Simulation summary

CuAu-type InGaP2, +2.4% biaxial strain in the (001) plane
functional: GGA-PBEsol
(001) out-of-plane strain: -2.447 %

Cs2MoBr5I in I4mm, tetragonal, -0.75% biaxial strain in the (001) plane
functional: GGA-PBEsol
(001) out-of-plane strain: 0.918 %

W3MoCu2Al10 in P4/mmm, tetragonal, +1% biaxial strain in the (001) plane
functional: r²SCAN
(001) out-of-plane strain: -0.445 %

Nb2Se in P4/nmm, tetragonal, -1% biaxial strain in the (001) plane
functional: r2SCAN+D3(BJ)
(001) out-of-plane strain: 0.745 %

In4Al2Sb3As3 in P-4m2, tetragonal, -2.4% biaxial strain in the (001) plane
functional: r²SCAN
(001) out-of-plane strain: 2.433 %

Ni4Cu3 in I4/mmm, tetragonal, +0.75% biaxial strain in the (001) plane
functional: r²SCAN
(001) out-of-plane strain: -0.999 %

ZrAl3-type Pd3In in I4/mmm, tetragonal, +0.5% biaxial strain in the (001) plane
functional: r²SCAN
(001) out-of-plane strain: -0.749 %

rutile-type ruthenium oxide, -2% biaxial strain in the (001) plane
functional: r²SCAN
(001) out-of-plane strain: 1.443 %

PtPd3Ni4 in I4/mmm, tetragonal, +1.5% biaxial strain in the (001) plane
functional: GGA-PBEsol
(001) out-of-plane strain: -2.067 %

SrMoS4 in I41/amd, tetragonal, +4.5% biaxial strain in the (001) plane
functional: HSE
(001) out-of-plane strain: -1.567 %

niobium(IV) oxide in I41/amd, tetragonal, -1.5% biaxial strain in the (001) plane
functional: r²SCAN
(001) out-of-plane strain: 0.510 %

rutile manganese(IV) oxide, -0.75% biaxial strain in the (001) plane
functional: HSE
(001) out-of-plane strain: 0.469 %

Cd4ZnSe5 in I-4, tetragonal, -2.4% biaxial strain in the (001) plane
functional: HSE
(001) out-of-plane strain: 3.169 %

Ti4RuCo4Ni in P4/mmm, +0.75% biaxial strain in the (001) plane
functional: r²SCAN
(001) out-of-plane strain: -0.452 %

Cr3Rh4 in I4/mmm, tetragonal, +1.5% biaxial strain in the (001) plane
functional: r²SCAN
(001) out-of-plane strain: -1.487 %

TaRhAu in I4mm, tetragonal, -2.4% biaxial strain in the (001) plane
functional: r²SCAN
(001) out-of-plane strain: 2.661 %